DFT results

a free-standing (001) film of 6 cation layers cut from polar orthorhombic (Pca21) Hf0.5Zr0.5O2, polar axis c, Hf and Zr in alternate planes, 1×2 cell, with 2 × (OH⁻ added on the positive face and H⁺ added on the negative face), doped with 1 Ce for Hf per 53 Å² cell, dopants in the outermost cation layer at the polarization's negative face / one-shot HSE06 on r²SCAN+rVV10 orbitals and geometries (remark: the same calculation in r2SCAN+rVV10 missed its lab check) / segregation energy from the film's middle (negative if favorable): -0.886 eV per Ce